Ca2InBi5 in Cmmm; r²SCAN+rVV10; nearest neighbours (In–Bi): 3.30 Å; nearest neighbours (Ca–Bi): 3.40 Å; nearest neighbours (Bi–Bi): 3.44 Å